DFT results

- MgZr, (001) surface slab, ~10 Å thick ({100} of the parent cubic lattice), outermost Mg replaced by Ag: hybrid DFT (HSE06) theoretical band gap 0.00 eV